Calculated properties

Calculations on atomic N adsorbed on α-cristobalite SiO$_2$(101) with 4.9 OCH$_3$ per nm² (coverage 0.61 per nm²) with ωB97M-V//r2SCAN+rVV10 (remark: not checked against measurements; at best metastable, as a reacted form is lower in r2SCAN+rVV10) yield an adsorption energy E$_{ads}$ (negative = exothermic) of -0.08 eV and an adsorption energy with respect to 1/2 N$_2$(g) of 4.93 eV.
Calculations on a vacancy–Ca defect pair ($\mathrm{Vac_{O}}$–$\mathrm{Ca_{Hf}}$) in monoclinic hafnia [P2$_1$/c] (charge -1, spin 1/2, on the O site with 3 Hf at a mean 2.08 Å, about C1 symmetry, nucleus: Hf with 6 O at 2.04 to 2.23 Å, 3.44 Å from the atom with the most spin) with PBEsol on HSE06 geometries (remark: hardly checked against measurements for such a metal; the orbital term is left out, and may be large; the isotropic part lacks core polarization) yield an isotropic hyperfine coupling constant of ¹⁷⁷Hf of 113 MHz and a ¹⁷⁷Hf anisotropic hyperfine parameter b (A∥ = a + 2b) of 11.2 MHz.
Calculations on Ta on Hf's site next to a vacancy of O in HfZrO4 [Pc] (polar orthorhombic phase, Hf and Zr in alternate (001) planes, charge -2, spin 1/2, on the O site with 1 Hf and 2 Zr at a mean 2.11 Å, about C1 symmetry, nucleus: O with 2 Zr at 2.08 to 2.20 Å, 1 Hf at 2.15 Å and 1 Ta at 2.38 Å, 2.38 Å from the atom with the most spin) with r2SCAN on HSE06 geometries (remark: in a test radical the isotropic part was over 25% off the all-electron value) yield a ¹⁷O isotropic hyperfine coupling constant of -10.6 MHz and an A$_{dip}$(¹⁷O) (A∥ = A$_{iso}$ + 2A_dip) of -2.93 MHz.
Calculations on interstitial H in amorphous In-W oxide (In:W = 14:1) with DFT-r2SCAN (remark: a learned potential made the glass; probably too shallow; leaves out levels buried in the valence band) yield a site-to-site spread (SD) of the occupied H Kohn-Sham eigenvalue, charge state -1 of 0.16 eV.
With DD-r2SCAN, we obtain for N on O's site in monoclinic ZrO2 [P21/c] (on the O site with 3 Zr neighbours at a mean 2.09 Å, net spin 0 μB at charge +3 and 1 μB at charge +2, in a metastable form at charge +3) (remark: one charge is never the lowest (negative U); a lower electronic state was found; such values missed their lab check) a reorganization energy in charge state +3, from the optimized geometry of charge state +2 of 1.26 eV, a Huang–Rhys factor in charge state +3, starting from the geometry of charge state +2 of 29, an effective mode energy in charge state +3, one-dimensional +3/+2 configuration coordinate of 38 meV, a reorganization energy in charge state +2, from the optimized geometry of charge state +3 of 1.48 eV, a Huang–Rhys factor in charge state +2, starting from the geometry of charge state +3 of 32 and an effective mode energy in charge state +2, one-dimensional +3/+2 configuration coordinate of 42 meV.
With optB88-vdW//rev-vdW-DF2, we obtain for the reaction Ru(C6H6)(chd)* + O* → Ru(C6H6)* + cyclo[CH(O)CH2CH2CHCHCH]* on Ru(10-15) precovered with 5.9 O per nm² (1.69 nm² cell, chd: 1,3-cyclohexadiene) (remark: the same calculation in rev-vdW-DF2 missed its lab check on clean surfaces' barriers; the layer rearranges into a higher form than its reference, and a lower one may exist; an adsorbate's ring lies on the surface, and has nearly left its metal; the barrier may be far too high, as the path may not begin at the reactant's lowest pose; the search may have missed a lower arrangement of the layer; the barrier may be too low, as DFT didn't follow the whole path; a lower path may have been missed; DFT didn't follow the whole path) an E$_a$ relative to separately adsorbed reactants of 1.76 eV.
With RPBE//r2SCAN+rVV10, we obtain for the reaction Al(OH)* + 2 F* → Al vacancy + AlF2(OH)(g) at a top Al atom (originally bonded to 3 F and 3 O) on fluorinated α-Al2O3(0001), with 10.2 F per nm² (in a rebuilt form of the surface, 1.37 nm² cell) (remark: not checked against measurements; the surface has many rebuilt forms, and lower ones may exist) a desorption energy of the etching product of 3.32 eV.
Calculations on the reaction Ti(N(CH3)2)3(Cp)* → Ti(CH3NCH2)(N(CH3)2)2(Cp)* + H* on N/Ti-terminated TiN(100) with RPBE//rev-vdW-DF2 (remark: this method puts whole depositions too far uphill) yield a ΔE$_{rxn}$ (species adsorbed separately) of 0.05 eV.
Calculations on a Sc–Fe defect pair ($\mathrm{Sc_{Ga}}$–$\mathrm{Fe_{Ga}}$) in wurtzite gallium nitride [P6$_3$mc] (charge 0, spin 5/2, about C1 symmetry, nucleus: Ga with 4 N at 1.94 to 1.95 Å, 3.21 Å from the atom with the most spin) with DD-PBE0 on HSE06 geometries (remark: the sign means little, as η is near 1) yield a ⁶⁹Ga quadrupolar coupling constant C$_Q$ of -1.88 MHz.
Calculations on 3C-SiC:Mg (F-43m, [Mg] = 3.0×10²¹ cm⁻³, 6.25% of C sites) (periodic array of neutral dopants, at the undoped r2SCAN lattice, site symmetry 3m, no spin-orbit coupling) with DFT-r2SCAN (remark: not checked against measurements; another form is close in energy, and other methods may prefer it) yield a shift on doping of the fourth-lowest level into which the valence band edge splits of 1.817 eV and a spectral weight of the fourth-lowest level into which the valence band edge splits of 10 %.
With r2SCAN on HSE06 geometries, we obtain for a vacancy–C defect pair ($\mathrm{Vac_{B}}$–$\mathrm{C_{N}}$) in boron nitride [F-43m] (charge 0, spin 1, about C3v symmetry, nucleus: B with 4 N at 1.56 Å, 2.89 Å from the atom with the most spin, mean of 3 alike) a ¹¹B quadrupolar coupling constant C$_Q$ of 0.01 MHz and an integrated spin magnetization in the atom's Voronoi volume of -0.002 electrons.
Calculations on Pt_i in amorphous Ti$_{38}$B$_{25}$N$_{37}$ (relaxed from the largest voids, mean over sites) with PBEsol on r2SCAN geometries (remark: not checked against measurements; a learned potential made the glass) yield a solution energy with bulk platinum as the reference state of 0.39 eV.
Calculations on Co replacing Al in wurtzite aluminum nitride [P6$_3$mc] (charge -2, spin 1, about C1 symmetry, nucleus: Al with 4 N at 1.81 to 1.92 Å, 3.02 Å from the atom with the most spin) with DFT-HSE06 (remark: the isotropic part lacks core polarization) yield a ²⁷Al isotropic hyperfine coupling constant of 4.01 MHz and a ²⁷Al dipolar hyperfine coupling b (A$_∥$ = a$_{iso}$ + 2b) of 0.71 MHz.
Calculations on Cl substituting for Si at the coincidence interface of tetragonal MoSi2(110) with bcc Ta(110) (one solute atom per 1.06 nm², matched at 3:7 surface cells, rotated by 24.7°, Ta strained by 1.4% and -3.1%) with RPBE (remark: not checked against measurements; an idealized interface, with no sites tried inside the Ta) yield a min E$_{seg}$ vs. substitutional solute in bulk MoSi$_2$ (E$_{seg}$ < 0: segregation favored) of -1.17 eV.
Calculations on an O atom (bonded to 2 Ga and 1 Zn at 1.81 to 2.03 Å) in amorphous In-Ga-Zn oxide (In:Ga:Zn = 1:4:1) (defect-free, quenched sample 3) with r2SCAN with semicore states (remark: such values missed their lab check; a learned potential made the glass) yield a ¹⁷O quadrupole coupling C_Q (eQV_zz/h) of 5.37 MHz.
Calculations on the aqueous cleavage of the Si-O bond of Si(OH)3-OB(OH)3⁻ (a cluster model of borosilicate glass) by OH⁻ with N(CH3)4⁺ (3 further explicit waters, etchant at 1 mol/L, its parts already together, associative path) with LC-ωPBE-D3(BJ)/SMD//B3LYP-D4 (remark: this method missed its lab check) yield a ΔG‡(25 °C, largest rise from reactants or any earlier minimum) of 70.4 kJ mol⁻¹ and a log10 k (Eyring, per bond, k in s⁻¹, 25 °C, 1 M preassociated etchant) of 0.5.